First-principles data

With LDA, we obtain for the (010) surface of Cu2ZnSnSeTe3 (Cm) (8.5 Å film) (remark: doubtful: it includes the strain energy of another functional's geometry) a surface formation energy of 0.58 J m-2. With r2SCAN-L, we obtain for Br substituting for B in TiB (Pnma) (1 in 16) a DOS within ~0.4 eV of E<sub>F</sub> of 0.487 states/eV per atom. With HSE12, we obtain for a Li-on-Ti substitution (Li<sub>Ti</sub>) (15-fold site) in D88 pentatitanium trisilicide (substituted fraction x = 1/20) a DOS within ~0.4 eV of E<sub>F</sub> of 0.340 states/eV per atom. Calculations on TaPt<sub>2</sub>(001) (I4/mmm) (thickness t = 4.2 Å) with LDA yield a work function Φ of 5.82 eV. Calculations on In3Ga2As2Sb3 (Imm2) with HSE06 yield a theoretical HOMO-LUMO gap of 0.171 eV. With PBEsol, we obtain for the (110) surface of La2Ni3 (Cmce) (8.8 Å film) an average nearest-neighbor distance of 2.494 Å, an extent of the slab's atomic coordinates along the surface normal of 7.592 Å and a smallest interatomic separation of 2.327 Å. Calculations on Ba<sub>2</sub>SrCaSe<sub>2</sub>S<sub>2</sub> (P2/m) with HSE06 yield a Se–neighbour distance averaged over the 6 closest atoms of 3.134 Å and a S–neighbour distance averaged over the 6 closest atoms of 3.132 Å. With PET-OMat-S (machine-learned potential), we obtain for a neutral In vacancy (site 1 of 5) in In5AlNP5 (Cm) (24-atom cell, from the pure elements) an E<sub>form</sub> of 4.09 eV. Calculations on tricopper silicide(311) (Pm-3m) (thickness t = 9.7 Å) with PBEsol (remark: doubtful) yield a DOS within ~0.2 eV of E<sub>F</sub> of 0.345 states/eV per atom. Calculations on α-yttrium sulfofluoride(100) (P4/nmm) (thickness t = 14.9 Å) with r2SCAN yield an IP of 5.81 eV. Calculations on an As-on-Pd substitution (As<sub>Pd</sub>) in PdNiGe (P4/nmm) (substituted fraction x = 1/8) with r2SCAN+rVV10 yield a DOS within ~0.4 eV of E<sub>F</sub> of 0.333 states/eV per atom. With rev-vdW-DF2, we obtain for a sheet of WSTe (P6<sub>3</sub>mc) (4L) an average nearest-neighbor distance of 2.534 Å, a z<sub>max</sub> − z<sub>min</sub> of the atomic positions of 23.24 Å and an average layer-to-layer distance of 6.612 Å. Calculations on a neutral Sb vacancy in SbN2Te2 (P-1) (35-atom cell, from the pure elements) with MS1 (remark: doubtful: it includes the strain energy of another functional's geometry) yield an E<sub>form</sub> of 0.36 eV. Calculations on an As-on-Te substitution (As<sub>Te</sub>) in Pd<sub>2</sub>MnTe<sub>4</sub> (I4<sub>1</sub>/amd) (substituted fraction x = 1/16) with BEEF-vdW (remark: doubtful: it includes the strain energy of another functional's geometry) yield an energy of substitution of 0.47 eV. With r2SCAN+D3(BJ), we obtain for a N-on-O substitution (N<sub>O</sub>) (site 4 of 8) in ordered Hf<sub>0.75</sub>Ti<sub>0.25</sub>O<sub>2</sub> (Pm) (substituted fraction x = 1/32) a net spin magnetisation per cell of 1 μB and a maximum spin magnetic moment on a single atom of 0.681 μB. Calculations on La2VAsO8 (I-4m2) with r2SCAN yield a median of the energy distribution of optical transitions of 8.679 eV. Calculations on a neutral K vacancy in K2IrBr6 (C2/m) (36-atom cell) with PBEsol (remark: doubtful) yield a net spin magnetisation per cell of 4.236 μB. With BEEF-vdW, we obtain for Nb<sub>11</sub>Mo(010) (Cmmm) (thickness t = 13.8 Å) a work function Φ of 4.68 eV. With LDA, we obtain for a Ga-on-Mg substitution (Ga<sub>Mg</sub>) in K<sub>2</sub>MgC<sub>2</sub>O<sub>6</sub> (R-3m) (substituted fraction x = 1/4) (remark: doubtful) a theoretical largest spacing between adjacent energy levels near the Fermi level of 2.203 eV. With HISS+SOC, we obtain for LaSc<sub>2</sub>Al<sub>2</sub>(100) (P4/mbm) (thickness t = 8.5 Å) a DOS within ~0.2 eV of E<sub>F</sub> of 0.684 states/eV per atom. With PBEsol, we obtain for Ta substituting for W in Ti3W3Al2 (R32) (1 in 12) a DOS within ~0.4 eV of E<sub>F</sub> of 1.075 states/eV per atom. With r2SCAN+SOC, we obtain for BaMgAu (P-6m2) a DOS within ~0.4 eV of E<sub>F</sub> of 0.698 states/eV per atom. Calculations on neutral antisite Al on the Au sublattice (Al<sub>Au</sub>) (next to 4 Al and 8 Pd) in Pd<sub>4</sub>Au<sub>3</sub>Al (I4/mmm) (32-atom simulation cell) with r2SCAN+SOC yield a DOS within ~0.4 eV of E<sub>F</sub> of 0.282 states/eV per atom. Calculations on HgMoIr<sub>2</sub> (P4/mmm) with PBEsol yield a volume of 15.6 Å³ per atom.